According to MACE-MPA-0 (machine-learned potential), Cr3Ag2S6Te (P-62m) has a formation energy per atom of -0.44 eV/atom.
According to PBE, Pb2SnSe2Te (Imm2) (remark: doubtful: it includes the strain energy of another functional's geometry) has a formation energy per atom of -0.45 eV/atom.
At the r2SCAN level, Cd4CsP3 (R-3m) shows a formation energy per atom of -0.30 eV/atom.
According to MACE-MPA-0 (machine-learned potential), TaLi2SbO6 (R-3) has a formation energy per atom of -2.33 eV/atom.
At the PET-OMat-S (machine-learned potential) level, GaAlS3 (R3c) shows a formation energy per atom of -0.75 eV/atom.
At the PBE level, rock-salt titanium(IV) carbide (Fm-3m) shows a formation energy per atom of -0.89 eV/atom. When TiC (Fm-3m) is measured, the formation enthalpy is -185 kJ/mol, or -0.959 eV/atom (NaCl type, 298 K).
According to PBEsol, ZnCd3Se4 (Pmm2) has a formation energy per atom of -0.58 eV/atom.
According to SevenNet-0 (machine-learned potential), Zn6HgCdSe8 (Cm) has a formation energy per atom of -0.63 eV/atom.